Formula, Space group, Functional, Remark, Result
Cu6GaO8 (20-1) surface, #71, r2SCAN+U+rVV10, -, specific surface energy 1.03 J/m^2
CoNiTe4, #10, DFT-r2SCAN, -, largest local moment 0.95 Bohr magnetons; magnetisation μ0M 0.05 T; absolute spin polarisation at the Fermi level 24 %; energy gain of the FM state over the most stable alternative spin configuration 6 meV per magnetic atom
CaCdCl6Cs2, #225, r2SCAN+rVV10, -, bulk modulus B0 34 GPa
F3K3NbO3Tl, #161, r2SCAN+rVV10, -, bulk modulus B0 35 GPa
ordered W0.75Mo0.25Se2, #187, r2SCAN+rVV10, -, formation energy -0.65 eV/atom
Ag2O2Zn (100) surface, #92, DFT-r2SCAN, may be polar, specific surface energy 0.97 J/m^2
Ru2TiZn2, #139, DFT-r2SCAN, -, formation energy -0.33 eV/atom
Hf2N3Y, #164, DFT-r2SCAN, -, net magnetic moment μ 0.00 Bohr magnetons per atom